DFT results

With DFT (r2SCAN), we obtain for trigonal Re3Hg2O12 (P-3) a magnetic moment of 0.00 μB/atom.
With hybrid DFT (HSE06), we obtain for LiTaW2ON4 (P-6c2) a theoretical band gap of 1.13 eV.
With DFT (r2SCAN), we obtain for the (0001) hexagonal MgLiB3C3 surface (P6_322) (remark: may be polar) a surface energy of 1.80 J/m2.
With DFT (r2SCAN), we obtain for the (111) tetragonal Ni2CoFe surface (P4/mmm) a surface energy of 2.38 J/m2.
With DFT (r2SCAN), we obtain for TaC (P63/mmc) a root-mean-square Fermi velocity of 4.92 10⁵ m/s, a plasma frequency along a of 3.02 eV, a plasma frequency along b of 3.02 eV and a plasma frequency along c of 3.12 eV.
Calculations on tetragonal Zn3BeCu4 (P4/mmm) with G₀W₀@r2SCAN yield a lifetime of electrons at 2 eV by G0W0 of 18.2 fs, an inelastic mean free path of electrons at 2 eV by G0W0 of 18.8 nm, an inelastic mean free path of electrons at 5 eV by G0W0 of 4.0 nm, a lifetime of holes at 2 eV by G0W0 of 15.1 fs and an inelastic mean free path of holes at 2 eV by G0W0 of 9.5 nm.
Calculations on SnSb4As3 (R3m) with DFT (r2SCAN) yield a shear modulus of 19 GPa and a Young's modulus of 47 GPa.
Calculations on hexagonal Hf5Si3B (P6_3/mcm) (gap: HSE06, wavelength: 365, period: 100, width: 30, height: 150) with Meep, on PBEsol yield a wire-grid extinction ratio at 365 nm of 33.8 dB and a wire-grid transmittance at 365 nm of 65 %.
Calculations on orthorhombic CuGeO3 with r2SCAN+U+rVV10 yield a density of 5.26 g/cm³ and an energy above competing phases of 43 meV/atom. Experimentally, it has a density of 5.11 g/cm³.
Calculations on tetragonal AuBe5Cu9Si5S20 (I-4) with DFT (r2SCAN) yield a magnetic moment of 0.00 μB/atom.
Calculations on monoclinic InHg2Ag2AsSe6 (Cm) with BEEF-vdW yield a density of 5.99 g/cm³ and an energy above competing phases of 36 meV/atom.
Calculations on AlB2 (I41/amd) with DFT (r2SCAN) yield a formation energy of 0.10 eV/atom. In the lab, AlB2 (P6/mmm) shows a formation enthalpy of -16 kcal/mol, or -0.231 eV/atom (298 K).
Calculations on orthorhombic ThPbTeO6 (P2_12_12_1) with DFT (r2SCAN) yield a magnetic moment of 0.00 μB/atom.
With hybrid DFT (HSE06), we obtain for orthorhombic CdCuKTe2 (Pnma) a volume of 30.2 Å³/atom.
Calculations on trigonal ZrAl3ZnN5 (P3m1) (temperature: 300) with Boltzmann equation in PET-MAD, on a structure that the potential relaxed and DFT didn't yield a share of the lattice thermal conductivity that is tunnelling between modes at 300 K by the Boltzmann equation in a learned potential of 1.38 %, a share of the heat-carrying phonons' scattering that is by four-phonon collisions at 300 K by the Boltzmann equation in a learned potential of 4.7 %, a free path beyond which half of the heat is carried at 300 K by the Boltzmann equation in a learned potential of 40.1 nm, a lattice thermal conductivity along a at 300 K by the Boltzmann equation in a learned potential of 39.48 W/(m K), a lattice thermal conductivity along b at 300 K by the Boltzmann equation in a learned potential of 39.48 W/(m K) and a lattice thermal conductivity along c at 300 K by the Boltzmann equation in a learned potential of 11.52 W/(m K).
With DFT (r2SCAN), we obtain for monoclinic BiSbS3 (P2_1/m) a volume of 29.7 Å³/atom.